tetragonal Co5Pd3 (P4/mmm, no. 123)
functional: DFT-r2SCAN
E_f: 0.1 eV atom⁻¹

monoclinic TaRe3Co8B4 (Pm, no. 6)
functional: DFT-r2SCAN
D_calc: 12.93 g/cm³
decomposition energy ΔEd (compound minus competing phases): 95 meV atom⁻¹
cohesive energy per atom: 5.99 eV atom⁻¹
total density of states (TDOS) at EF: 0.68 per eV per atom

tetragonal BaFe2Ge2 (I4/mmm, no. 139)
functional: DFT-r2SCAN
bulk elastic modulus: 52 GPa

cubic Na3SbSe4 (I-43m)
functional: QSGW with the vertex
QP energy gap at the vertex-corrected QSGW level: 2.70 eV
lowest direct QP bandgap (QSGW incl. vertex correction): 2.70 eV

orthorhombic AgGaSiO5 (Pnnm, no. 58)
functional: DFT-r2SCAN
net spin moment: 0.0 μB/atom

rhombohedral CdZn4Te5 (R3m, no. 160)
functional: HSE06+D3
calculated Eg: 2.0 eV

rhombohedral ZnWN2 (R3m, no. 160)
functional: the RPA on the volume (on r2SCAN's orbitals)
V0 (RPA): 10.51 Å³ per atom

monoclinic Cr2SnSe5 (P21/m, no. 11)
functional: r2SCAN+rVV10
mean atomic volume: 22 Å³ per atom

monoclinic SrY2Te4 (C2/m, no. 12)
functional: AFQMC on cohesion (with the RPA's size correction)
cohesive energy from auxiliary-field quantum Monte Carlo: 4.62 eV atom⁻¹
correlation fraction of the cohesive energy (E_coh^corr/E_coh): 30 %

AlSnO2 (P21/c)
functional: r2SCAN+rVV10
E_f: -2.3 eV atom⁻¹

orthorhombic Sc2TiAl (Cmcm, no. 63)
functional: DFT-r2SCAN
remark: the magnetic order is undecided
net spin moment: 0.0 μB/atom

Ti4NbAl (P21/m)
functional: DFT-r2SCAN
D_calc: 5.05 g/cm³
cohesive energy per atom: 4.96 eV atom⁻¹
total density of states (TDOS) at EF: 0.899 per eV per atom